Calculations on the (001) surface of TiAl8 [I4/mmm] (5.8 Å film) with PBEsol yield a calculated band gap E_g of 0.00 eV. With HSE06, we obtain for a (110) slab of tetragonal Ti4CO [I41md] (7.4 Å film) a work function Φ of 3.20 eV. With HSEsol, we obtain for an ultrathin sheet of Y2GeCl2 an ionisation energy of 4.47 eV. With PET-MAD-S 1.6 (machine-learned potential), we obtain for a neutral Pd-on-In antisite in La2Pd2In [P4/mbm] (30-atom cell, from the pure elements) a formation enthalpy of 0.45 eV. Calculations on a (001) slab of tetragonal BaAg4As2 [P42/mnm] (4.3 Å film) with HSE06 yield an EA of 1.69 eV. Calculations on HfPd8Al2 [Immm] with r2SCAN yield a volume of 15.4 Å³/atom. With HSE06, we obtain for a Bi-on-Te substitution (BiTe) in a sheet of tungsten(IV) telluride (1 in 24) a calculated largest energy gap near the Fermi level of 1.301 eV and a calculated HOMO-LUMO energy gap ΔE_HL of 0.000 eV. With PET-OMat-S (machine-learned potential), we obtain for a neutral W vacancy (Vac_{W}) (next to 3 Hf, 12 V and 1 W) in trigonal HfV8W3 [P3m1] (36-atom cell, from the pure elements) a formation enthalpy of 4.71 eV. With r²SCAN+SOC, we obtain for a Hf-on-Nb substitution (HfNb) in trigonal niobium(II) sulfide [P-3m1] (1 in 18) a substitution energy E_sub of -1.01 eV. With vdW-DF-cx, we obtain for Nb2PN [P63/mmc] a mean density of states in a window of roughly ±0.4 eV centred on E_F of 0.551 states/eV per atom. Calculations on orthorhombic Cu2ZnGeS2Te2 [Fmm2] with PBEsol yield a R at 589 nm of 29.69 %, a n(589 nm) of 3.215, an imaginary refractive index (589 nm) of 0.723, a n(193 nm) of 1.809 and an imaginary refractive index (193 nm) of 2.180. With CAM-B3LYP, we obtain for an O-on-F substitution (OF) in rhombohedral CaNiF6 [R-3] (1 in 24) a calculated largest energy gap near the Fermi level of 6.519 eV, a calculated HOMO-LUMO energy gap ΔE_HL of 6.519 eV, a net spin magnetization integrated over the cell of 1 Bohr magnetons and a largest atomic spin magnetic moment of 0.943 Bohr magnetons. Calculations on the (110) surface of V2MoAu [P4/mmm] (6.6 Å film) with PBEsol yield a work function Φ of 4.71 eV. Calculations on a (110) slab of tetragonal Sc5PtIn4 [P4/mmm] (9.2 Å film) with PBEsol yield a work function Φ of 3.79 eV. Calculations on a Bi-on-Ge substitution (BiGe) (site 2 of 3) in wollastonite-type calcium metagermanate (1 in 6) with MACE-MPA-0 (machine-learned potential) yield a substitution energy E_sub of 3.32 eV. Calculations on tetragonal SrCuPtGe2 [I-4m2] with PET-OMAD-S (machine-learned potential) yield a ΔE_f of -0.58 eV/atom.